diffusion of the pair of substitutional Cl and a vacancy on Ni sites in bulk CsCl-type NiAl by RPBE (remark: not checked against measurements) → barrier to migration 2.58 eV
the reaction RuO(OH)* → RuO* + OH* on Ru(0001) by harmonic transition-state theory on r2SCAN+rVV10//rev-vdW-DF2 (remark: the same calculation in rev-vdW-DF2 missed its lab check on barriers) → decadic logarithm of the forward rate coefficient in s⁻¹ at 200 °C 5.3, decadic logarithm of the forward rate coefficient in s⁻¹ at 300 °C 6.6, decadic logarithm of the forward rate coefficient in s⁻¹ at 400 °C 7.6, log₁₀(k_−1/s⁻¹), reverse step, per site with θ = 1 for each reacting adsorbate, T = 300 °C 8.7